{"formula": "CsCl-type AlOs(210) slab", "xc": "r2SCAN+rVV10", "surface energy [J/m²]": 3.1}